First-principles data

Q: What does r2SCAN+rVV10 give for trigonal InGeAsO$_6$ (P321, trigonal)?
A: The electron effective mass for density of states calculations is 0.25 m0, the hole DOS mass is 9.68 m0, the smallest splitting between the lowest and next conduction bands near the conduction band minimum is 2.60 eV, the lightest principal electron mass is 0.25 m0, the largest principal value of the conduction-band effective mass tensor is 0.27 m0 and the splitting between the spin-up and spin-down conduction band minima is 0.00 eV.

Task: estimate the a calculation of effective masses (r2SCAN on HSE06's structure, without spin-orbit coupling) result for Mg3BeS4 (I-42m).
Answer: electron effective mass for density of states calculations 0.45 m0, hole DOS mass 3.84 m0, average effective mass of holes 1.50 m0, smallest splitting between the lowest and next conduction bands near the conduction band minimum 0.35 eV, lightest principal electron mass 0.41 m0 and largest principal value of the conduction-band effective mass tensor 0.55 m0

Q: What does a calculation of effective masses (r2SCAN on HSE06's structure, without spin-orbit coupling) give for 33R-SiC?
A: The electron effective mass for density of states calculations is 1.70 m0, the hole DOS mass is 2.08 m0, the average effective mass of holes is 1.54 m0, the smallest splitting between the lowest and next conduction bands near the conduction band minimum is 0.36 eV, the lightest principal electron mass is 0.36 m0 and the largest principal value of the conduction-band effective mass tensor is 46.93 m0.
In the lab, SiC (phase not stated) shows a hole mass of 1 m_e. In the lab, SiC (α, wurtzite, P63mc) shows an electron mass of 0.6 m_e.

Q: What does a calculation of effective masses (r2SCAN on HSE06's structure, without spin-orbit coupling) give for wurtzite-derived BeCN$_2$?
A: The electron effective mass for density of states calculations is 1.05 m0, the hole DOS mass is 0.90 m0, the average effective mass of holes is 0.76 m0, the smallest splitting between the lowest and next conduction bands near the conduction band minimum is 0.55 eV, the lightest principal electron mass is 0.43 m0 and the largest principal value of the conduction-band effective mass tensor is 1.03 m0.